Calculated properties

Task: estimate the TASK result for tetragonal SnZnMgO4 (space group P4_122).
Answer: TASK-calculated energy separation between the lowest direct gap and the fundamental gap 0.16 eV

Task: estimate the TASK result for Sc2Se2S (space group C2/m).
Answer: TASK-calculated energy separation between the lowest direct gap and the fundamental gap 0.76 eV

Task: estimate the TASK result for chalcopyrite CuBS2.
Answer: TASK-calculated energy separation between the lowest direct gap and the fundamental gap 0.00 eV

Q: What does TASK give for wurtzite-derived zinc silicon nitride?
A: The TASK-calculated energy separation between the lowest direct gap and the fundamental gap is 0.27 eV.

Q: What does TASK give for LiNbO3-type magnesium metastannate?
A: The TASK-calculated energy separation between the lowest direct gap and the fundamental gap is 0.13 eV.

Task: estimate the TASK result for hexagonal AgLaF4 (space group P-6).
Answer: TASK-calculated energy separation between the lowest direct gap and the fundamental gap 0.03 eV

Task: estimate the TASK result for CuPt-ordered AlGaAs2 (space group R3m).
Answer: TASK-calculated energy separation between the lowest direct gap and the fundamental gap 0.00 eV

Q: What does TASK give for monoclinic InZnAgTe3 (space group Cm)?
A: The TASK-calculated energy separation between the lowest direct gap and the fundamental gap is 0.00 eV.

Q: What does TASK give for clinopyroxene magnesium metagermanate?
A: The TASK-calculated energy separation between the lowest direct gap and the fundamental gap is 0.14 eV.

Task: estimate the TASK result for ZrSnO4 (space group Cmmm).
Answer: TASK-calculated energy separation between the lowest direct gap and the fundamental gap 0.00 eV

Q: What does TASK give for monoclinic Zn2MgTe3 (space group Cc)?
A: The TASK-calculated energy separation between the lowest direct gap and the fundamental gap is 0.00 eV.

Q: What does TASK give for orthorhombic CrO3 (chromium trioxide) (space group Ama2)?
A: The TASK-calculated energy separation between the lowest direct gap and the fundamental gap is 0.04 eV.

Task: estimate the TASK result for triclinic CdKGeAs2 (space group P-1).
Answer: TASK-calculated energy separation between the lowest direct gap and the fundamental gap 0.13 eV

Q: What does TASK give for tetragonal GaInMgTe4 (space group I-4)?
A: The TASK-calculated energy separation between the lowest direct gap and the fundamental gap is 0.21 eV.

Q: What does TASK give for GaAl2P3 (space group Cc)?
A: The TASK-calculated energy separation between the lowest direct gap and the fundamental gap is 0.35 eV.

Q: What does TASK give for monoclinic MoCa3O6 (space group P2_1/c)?
A: The TASK-calculated energy separation between the lowest direct gap and the fundamental gap is 0.24 eV.

Q: What does TASK give for monoclinic LiVO3 (space group C2/c)?
A: The TASK-calculated energy separation between the lowest direct gap and the fundamental gap is 0.10 eV.

Q: What does TASK give for ilmenite-type zinc metatitanate (space group R-3)?
A: The TASK-calculated energy separation between the lowest direct gap and the fundamental gap is 0.03 eV.

Q: What does TASK give for monoclinic Ag5YBa2S6 (space group C2/m)?
A: The TASK-calculated energy separation between the lowest direct gap and the fundamental gap is 0.16 eV.

Task: estimate the TASK result for Ga2SnTe (space group I-42d).
Answer: TASK-calculated energy separation between the lowest direct gap and the fundamental gap 0.00 eV

Q: What does TASK give for monoclinic ErNbO4 (erbium niobate) (space group C2/c) (remark: 4f levels left out)?
A: The TASK-calculated energy separation between the lowest direct gap and the fundamental gap is 0.21 eV.

Task: estimate the TASK result for KLaTiO4 (space group P4/nmm).
Answer: TASK-calculated energy separation between the lowest direct gap and the fundamental gap 0.09 eV

Q: What does TASK give for GaNb3O9 (space group Pmc21)?
A: The TASK-calculated energy separation between the lowest direct gap and the fundamental gap is 0.01 eV.

Task: estimate the TASK result for orthorhombic GeSe2 (germanium diselenide) (space group Fdd2).
Answer: TASK-calculated energy separation between the lowest direct gap and the fundamental gap 0.09 eV